Formula	Symmetry	Case	Method	Result
TiMo<sub>2</sub>Al	Ama2, No. 40	-	EAM (force field)	lowest optical phonon at the zone centre (negative if imaginary) 136.3 cm⁻¹
Ni<sub>5</sub>Sn	R32, No. 155	-	DFT (PBEsol)	elastic constant C33 339.7 GPa; elastic constant C44 57.73 GPa; Poisson's ratio (Hill average) 0.343; longitudinal speed of sound in a polycrystal 5.526 km/s; transverse speed of sound in a polycrystal 2.700 km/s; elastic Debye temperature 397.1 K
Ba<sub>4</sub>O<sub>3</sub>	P-43m, No. 215	+2.4% biaxial strain in the (111) plane	MACE-MPA-0 (machine-learned potential)	volume 33.8 Å³ per atom
Al<sub>2</sub>BP<sub>2</sub>As	P3m1, No. 156	-	r2SCAN meta-GGA	volume 18.3 Å³ per atom